First-principles data

Q: What does r2SCAN give for Ti at the Σ3 (112)[1-10] symmetric tilt grain boundary in fcc Rh (substituting for Rh 1.4 Å from the boundary plane, one solute atom per 0.71 nm²) (remark: this method missed its lab check)?
A: The dopant or impurity segregation energy, bulk Rh substitutional site as zero (negative if trapped) is 0.09 eV.

Q: What does r2SCAN give for interfacial Cu in the Rh(111)/Ti-TiN(111) coincidence interface (Ti-terminated TiN) (on the most open Rh position, 1 solute per 1.00 nm², 16:13 surface-cell ratio, 13.9° in-plane rotation, TiN under -0.4% and -0.4% strain) (remark: not checked against measurements; an idealized interface, with no sites tried inside the TiN)?
A: The dopant or impurity segregation energy, bulk Rh substitutional site as zero (negative if trapped) is 0.13 eV.